Simulation summary

* D022-GaMn3 (I4/mmm), -2% strain applied along the [001] axis: PBEsol+SOC total magnetic moment per atom 0.44 μ_B/atom; vs experiment: unstrained GaMn3 (D022, I4/mmm): saturation moment per atom 0.26 μB
* hexagonal Gd2O3, +2.25% shear, axes [1-100] and [0001]: DD-r2SCANH total magnetic moment per atom 2.80 μ_B/atom
* Co2PdNi2 (C2/m): PBEsol+SOC total magnetic moment per atom 1.01 μ_B/atom
* CoSc3 (P63/mmc), same cell size and shape as Sc3Sn: PBEsol+SOC total magnetic moment per atom 0.04 μ_B/atom
* As2Co2Sr (I4/mmm): r2SCAN meta-GGA total magnetic moment per atom 0.28 μ_B/atom
* AlMnPb (Pnma): HSE06 hybrid DFT total magnetic moment per atom 1.35 μ_B/atom
* CoNi3PdPt (R3m): r2SCAN meta-GGA total magnetic moment per atom 0.80 μ_B/atom
* MnMo2S2Se4 (P3m1): rVV10 (remark: not the ground state; doubtful: two programs disagree under rVV10) total magnetic moment per atom 0.15 μ_B/atom
* O (P42/mnm), under 4.5 GPa pressure: DFT-LDA total magnetic moment per atom 0.94 μ_B/atom
* Ag2Al3Co (P4/mmm): HSE06 hybrid DFT total magnetic moment per atom 0.17 μ_B/atom
* Fe3MoAl2 (P3m1): GGA-PBEsol total magnetic moment per atom 0.78 μ_B/atom
* FeNiPt (I4mm), +1.6% isotropic strain within the (110) plane: DFT-LDA total magnetic moment per atom 1.18 μ_B/atom
* MnPd2Pb (Fm-3m), +2.4% biaxial strain in the (001) plane: GGA-PBEsol total magnetic moment per atom 1.04 μ_B/atom
* AgCl6Fr2Mo (Fm-3m): PBEsol+SOC total magnetic moment per atom 0.30 μ_B/atom
* LaMnSbO6 (P312), -3% biaxial strain in the (10-10) plane: B3PW91 total magnetic moment per atom 0.33 μ_B/atom
* MnZrF6 (R-3): DFT-LDA total magnetic moment per atom 0.62 μ_B/atom
* GdNaSe2 (R-3m), under biaxial strain of -2.4% in the (0001) plane, other dimensions fixed: GGA-PBEsol total magnetic moment per atom 1.75 μ_B/atom
* L12 MnNi3 (Pm-3m), uniaxial strain ∥ [110]: +2%, transverse dimensions constant: HSE06 hybrid DFT total magnetic moment per atom 1.47 μ_B/atom; vs experiment: unstrained MnNi3 (Cu3Au type (L1_2), Pm-3m): saturation moment per atom 1.02 μB
* CoFeNi2 (P4/mmm), under biaxial strain of +2% in the (001) plane, other dimensions fixed: GGA-PBEsol total magnetic moment per atom 1.41 μ_B/atom
* hcp Ni, +1.5% shear, axes [1-100] and [11-20]: r2SCAN+SOC total magnetic moment per atom 0.68 μ_B/atom; vs experiment: unstrained Ni (fcc, Fm-3m): saturation moment per atom 0.6 μB
* BaCrO6SrTa (F-43m), under 8 GPa pressure: PBEsol+U (remark: not the ground state) total magnetic moment per atom 0.30 μ_B/atom
* CaEuLa2Mg2 (I4/mmm): GGA-PBEsol total magnetic moment per atom 1.24 μ_B/atom
* Ba2LiO6Ti (Fm-3m), same cell size and shape as LiBa2RuO6: HSE06 hybrid DFT total magnetic moment per atom 0.30 μ_B/atom
* Eu3InO (Pm-3m): r2SCAN meta-GGA total magnetic moment per atom 4.26 μ_B/atom
* In2Mn (P4/mmm): rSCAN total magnetic moment per atom 1.12 μ_B/atom
* TaIrCoAl (R3m): DFT-LDA total magnetic moment per atom 0.00 μ_B/atom
* CuF6In2Mn (Fm-3m): rev-vdW-DF2 total magnetic moment per atom 0.40 μ_B/atom
* HgMnSeTe (P3m1): r2SCAN+SOC (remark: not the ground state) total magnetic moment per atom 1.25 μ_B/atom
* MnPt2Ti (I4/mmm): DFT-LDA total magnetic moment per atom 0.82 μ_B/atom
* Ni2O6TiZr (R3): DSH total magnetic moment per atom 0.40 μ_B/atom
* CrF6Rb (R-3): LDA+U total magnetic moment per atom 0.12 μ_B/atom
* AgCMnSc2 (P4/mmm): r2SCAN+rVV10 total magnetic moment per atom 0.00 μ_B/atom